DFT results

| crystal | system | functional | result |
|---|---|---|---|
| the first transition state in the aqueous cleavage of the Si-Ge bond of Si(GeH3)(OH)2-GeH3 (a cluster model of SiGe) by HF | 1 further explicit water, etchant at 1 mol/L, associative path; at this point: Si-F forms and 2 H transfers | ωB97M-V/SMD//B3LYP-D4 | Si-Ge Wiberg bond order (bond to the leaving group) 0.91; intrinsic atomic orbital charge on the central Si 1.19 e; intrinsic atomic orbital charge on the leaving Ge 0.16 e; Si-F Wiberg bond order (forming bond) 0.31 |
| the first transition state in the aqueous cleavage of the Si-Ge bond of SiH(OH)2-GeH3 (a cluster model of SiGe) by HF with H3O⁺ | 3 further explicit waters, etchant at 1 mol/L, its parts already together, associative path; at this point: Si-F forms and H transfer | ωB97M-V/SMD//B3LYP-D4 | Si-Ge Wiberg bond order (bond to the leaving group) 0.91; intrinsic atomic orbital charge on the central Si 1.27 e; intrinsic atomic orbital charge on the leaving Ge 0.17 e; Si-F Wiberg bond order (forming bond) 0.25 |
| transition state 2 of the Si(GeH3)(OH)2-GeH3 + HF2⁻ reaction in aqueous solution (Si–Ge scission, cluster model of SiGe) | 6 further explicit waters, etchant at 1 mol/L, associative path; at this point: Si-Ge breaks | ωB97M-V/SMD//B3LYP-D4 | Si-Ge Wiberg bond order (bond to the leaving group) 0.33; intrinsic atomic orbital charge on the central Si 1.49 e; intrinsic atomic orbital charge on the leaving Ge -0.27 e |
| first transition state in the aqueous acid hydrolysis of the Si-Ge bond of SiH(OH)2-GeH3 (a cluster model of SiGe) with H3O⁺ | 3 further explicit waters, etchant at 1 mol/L, direct path with no adduct; at this point: Si-O forms, Si-Ge breaks and H transfer | ωB97M-V/SMD//B3LYP-D4 | Si-Ge Wiberg bond order (bond to the leaving group) 0.28; intrinsic atomic orbital charge on the central Si 1.60 e; intrinsic atomic orbital charge on the leaving Ge -0.33 e; Si-O Wiberg bond order (forming bond) 0.62 |
| first transition state in the aqueous oxidation of the Si-Ge bond of SiH(GeH3)(OH)-GeH3 (a cluster model of SiGe) by peracetic acid with HF | 3 further explicit waters, etchant at 1 mol/L, its parts already together, multistep oxidation; at this point: Si-O forms and H transfer | ωB97M-V/SMD//B3LYP-D4 | Si-Ge Wiberg bond order (bond to the leaving group) 0.93; intrinsic atomic orbital charge on the central Si 0.79 e; intrinsic atomic orbital charge on the leaving Ge 0.18 e; Si-O Wiberg bond order (forming bond) 0.23 |